Calculated properties

formula  symmetry  system  functional  remark  result
MgS4Se4Zn7  No. 8  substitutional phosphorus on the sulfur site (PS) (site 2 of 4), 1 of 8 replaced  HSE  -  calculated widest gap near the Fermi level 2.374 eV; calculated gap between filled and empty levels 0.000 eV
MgSc5SnZr  No. 38  -  PET-OMat-S (machine-learned potential)  -  formation energy -0.20 eV per atom
Ba2MgSr  No. 99  (110) slab, 9.0-Å-thick slab  HSE  doubtful: it includes the strain energy of another functional's geometry  surface energy 0.34 J/m²
Ba2BiNbO6  No. 12  (010) slab, 9.0-Å-thick slab  HSE  -  surface energy 0.75 J/m²
BiO3V  No. 62  (100) slab, 8.4-Å-thick slab  LDA+U  doubtful: it includes the strain energy of another functional's geometry  surface energy 1.42 J/m²
H5KRb4  No. 166  (11-20) slab, 8.3-Å-thick slab  GGA-PBEsol  -  electron affinity 0.84 eV
FeCo3Ni8  P-31m  -  r²SCAN  -  density of states within about 0.4 eV of the Fermi level 0.928 states/eV per atom; spin polarisation near the Fermi level -69.38 %; shear modulus (Hill average) 95.92 GPa; Young's modulus (Hill average) 251.1 GPa; elastic constant C11 365.8 GPa; elastic constant C12 177.6 GPa
Hf4Se10Ta  No. 164  substitutional bismuth on the hafnium site (BiHf) (site 1 of 2), dopant: Bi, 6.25%  r2SCAN+D3(BJ)  -  lattice constant a 3.719 Å; lattice constant c 31.04 Å; mean distance from the doped site to its 6 nearest neighbours 2.796 Å; change in volume per atom 0.929 %
FrK2NbO4  No. 121  -  vdW-DF-cx  -  electron effective mass 0.51 electron masses
B2Os3Zr  No. 191  -  MACE-MPA-0 (machine-learned potential)  -  volume 13.0 Å³ per atom
RhGaSe3  -  neutral Se vacancy (next to 1 Ga and 3 Rh) in a sheet, 20-atom cell  LDA  -  calculated widest gap near the Fermi level 0.659 eV; calculated gap between filled and empty levels 0.659 eV
Al3CuNi  No. 63  -  OFR2  -  density of states within about 0.4 eV of the Fermi level 0.389 states/eV per atom
K2Li3I5  C2/m  Mg substituting for Li (4-fold site), 1 in 9  HSE  -  lattice constant a 15.89 Å; lattice constant b 4.610 Å; lattice constant c 11.34 Å; mean distance from the doped site to its 4 nearest neighbours 3.036 Å; change in volume per atom 2.967 %
NbS4Se2Sn2  No. 12  -  TM  -  density of states within about 0.2 eV of the Fermi level 0.251 states/eV per atom
CuORb  No. 139  substitutional cadmium on the copper site (CdCu), 1 of 12 replaced  GGA-PBEsol  doubtful: the moment doesn't fit the electron count, so bands are partly filled on this k-mesh  net spin moment of the cell 0.778 μB; largest spin moment on one atom 0.097 μB
F8Sn3  No. 14  substitutional arsenic on the tin site (AsSn) (6-fold site), 1 of 12 replaced  HSE  -  calculated gap between filled and empty levels 1.572 eV; net spin moment of the cell 1 μB
CdI4Mg  No. 10  -  SevenNet-0+D3(BJ) (machine-learned potential)  -  bulk modulus 17 GPa
Al2In3NP4  No. 8  (010) slab, 5.9-Å-thick slab  LDA  doubtful: it includes the strain energy of another functional's geometry  surface energy 0.98 J/m²
Br6CrMgRb  No. 149  (11-20) slab, 13.3-Å-thick slab  HSE  -  magnetic moment 0.33 μB per atom
CdGe2Mn2Re  No. 66  -  MACE-MPA-0 (machine-learned potential)  -  formation energy 0.14 eV per atom
BaVRuO6  P312  -  GGA-PBEsol  not the ground state  volume 14.1 Å³ per atom
MgPdPt6  No. 225  neutral palladium on the magnesium site (PdMg), 32 atoms/cell  r2SCAN+SOC  -  density of states within about 0.4 eV of the Fermi level 1.038 states/eV per atom
MoS6Te2W2Zr  No. 44  -  rVV10  -  density of states within about 0.4 eV of the Fermi level 0.469 states/eV per atom; energy of mixing from W3ZrS6Te2 and Mo3ZrS6Te2 in the Imm2 structure 11.51 meV/atom
alpha-Cl4Th  -  (101) slab, 11.5-Å-thick slab  OFR2  -  ionization energy 8.14 eV
HfNi2As2  P-3m1  Co substituting for Ni, 1 in 12  GGA-PBEsol  -  substitution energy 0.30 eV
ZrVRh6  P4/mmm  -  HISS  -  density of states within about 0.4 eV of the Fermi level 0.428 states/eV per atom
VRu4Ge3  I4/mmm  neutral V-on-Ru antisite, 32-atom cell, from the pure elements  GGA-PBEsol  -  formation energy -0.12 eV
AgCu4  No. 12  (001) slab, 8.2-Å-thick slab  GGA-PBEsol  -  calculated band gap 0.00 eV
AlCuPt  No. 216  -  EAM (force field)  -  lowest optical phonon at the zone centre (negative if imaginary) 181.9 cm⁻¹
Ba2Bi4CaPd3  No. 115  neutral palladium on the bismuth site (PdBi) (site 2 of 3), 30-site supercell, all Δμ = 0 relative to the elemental phases  MACE-MPA-0 (machine-learned potential)  -  formation energy 0.90 eV
Cl6Fr2Ni  No. 225  -  GGA-PBEsol  -  calculated band gap 0.82 eV
As4Ca5P4  No. 12  neutral vacancy on the arsenic sublattice (VAs), 26-site supercell, all Δμ = 0 relative to the elemental phases  HSE  doubtful: it includes the strain energy of another functional's geometry  formation energy 2.21 eV